* monoclinic Au2HgGeS2Se2 in C2, No. 5: LDA volume per atom 22.5 Å3/atom